alpha-MoTe2, neutral tellurium vacancy, 24-atom simulation cell by rev-vdW-DF2 -> average outward movement of the atoms coordinating the defect site -0.084 Å, maximum host-atom displacement 0.104 Å
rhombohedral CdSnTe3 (R3m, no. 160) by r²SCAN -> average DOS within approximately ±0.4 eV of the Fermi level 0.519 states/eV per atom
tetragonal ordered Hf0.5Zr0.5SiO4 (I-4, no. 82), neutral silicon vacancy (site 2 of 2), 60-atom simulation cell by PW91 -> net magnetic moment of the simulation cell (spin only) 4 μB, highest spin magnetic moment among all atomic sites 0.721 μB
trigonal AuCu3Sn4 (P-3m1, no. 164) by GGA-PBEsol -> E_f -0.11 eV per atom
hexagonal ordered Ge0.75Si0.25 (P63mc, no. 186), (10-10) surface plane, H-capped slab of thickness 6.9 Å by GGA-PBEsol -> excess energy per unit surface area vs. the bulk and free H2 molecules 0.284 J m⁻²
hexagonal MgPtHgSi (P63mc, no. 186) by GGA-PBE -> lattice constant a 4.324 Å, length of lattice vector c 9.026 Å
cubic CaH2 (Fm-3m, no. 225), (110) surface plane, 22.8 Å thin film by LDA (remark: doubtful: the k-points may have missed a band edge, or a crossing of bands) -> ionisation energy 2.59 eV
rhombohedral ordered In0.5Ga1.5O3 (R3, no. 146) by PET-MAD-S 1.6+D3(BJ) (machine-learned potential) -> energy relative to the composition-weighted average of Ga2O3 and In2O3 in their R-3c forms 20.32 meV/atom
tetragonal Pb2SnTiO6 (I4/m, no. 87), (100) surface plane, 11.4 Å thin film by GGA-PBE -> ionisation energy 5.89 eV
hcp La, (10-10) surface plane, 15.9 Å thin film by PET-OMat-S (machine-learned potential) -> surface energy σ 0.63 J m⁻²
w-BN, neutral boron vacancy, 48-atom supercell at +2.4% (0001) epitaxial strain by GGA-PBE -> theoretical max. energy gap near EF 4.541 eV, theoretical highest occupied to lowest unoccupied eigenvalue gap 0.543 eV [observed: undoped BN (hexagonal, P63/mmc): band gap = 5.9 eV (direct)]
orthorhombic Pb3SSe2 (Immm, no. 71), neutral sulfur interstitial, 30-atom simulation cell by GGA-PBE -> maximum host-atom displacement 0.996 Å